When Pt2PTe2 [P63/mmc] is calculated with r2SCAN+rVV10, the resistivity times mean free path along worst axis is 16.1 ×10⁻¹⁶ Ω m². We ran DFT-r2SCAN on La2Ag3ZnGa4 [P-4m2] and found that its resistivity times mean free path along worst axis is 19.9 ×10⁻¹⁶ Ω m². When GaAg2La2 [C2/m] is calculated with DFT-r2SCAN, the resistivity times mean free path along worst axis is 32.0 ×10⁻¹⁶ Ω m². We ran DFT-r2SCAN on Sn3IrRh2La3 [P-62m] and found that its resistivity times mean free path along worst axis is 22.4 ×10⁻¹⁶ Ω m². When AlCrW [P3m1] is calculated with DFT-r2SCAN, the resistivity times mean free path along worst axis is 140 ×10⁻¹⁶ Ω m². When AuPdBa [P-6m2] is calculated with DFT-r2SCAN, the resistivity times mean free path along worst axis is 62.6 ×10⁻¹⁶ Ω m². We ran DFT-r2SCAN on Pd4La2As3P [P-4m2] and found that its resistivity times mean free path along worst axis is 50.8 ×10⁻¹⁶ Ω m². When Zn3PtIrRhY3 [P-6] is calculated with DFT-r2SCAN, the resistivity times mean free path along worst axis is 18.9 ×10⁻¹⁶ Ω m². We ran DFT-r2SCAN on orthorhombic RuMoP and found that its resistivity times mean free path along worst axis is 42.7 ×10⁻¹⁶ Ω m². We ran DFT-r2SCAN on U2N2S [P-3m1] and found that its resistivity times mean free path along worst axis is 633 ×10⁻¹⁶ Ω m². When AuIr5Y6 [Cmmm] is calculated with DFT-r2SCAN, the resistivity times mean free path along worst axis is 16.7 ×10⁻¹⁶ Ω m² and the spin polarisation of current is 42 %. We ran r2SCAN+rVV10 on La6SbAs2Te3 [C2/m] and found that its resistivity times mean free path along worst axis is 37.0 ×10⁻¹⁶ Ω m². When InSr2BaN [P4/mmm] is calculated with r2SCAN+rVV10, the resistivity times mean free path along worst axis is 69.2 ×10⁻¹⁶ Ω m². When Ru2BaP2 [I4/mmm] is calculated with DFT-r2SCAN, the resistivity times mean free path along worst axis is 34.4 ×10⁻¹⁶ Ω m². We ran DFT-r2SCAN on LaPdGeP [P4/nmm] and found that its resistivity times mean free path along worst axis is 57.1 ×10⁻¹⁶ Ω m². We ran DFT-r2SCAN on Al3Pt2La [C2/m] and found that its resistivity times mean free path along worst axis is 29.4 ×10⁻¹⁶ Ω m².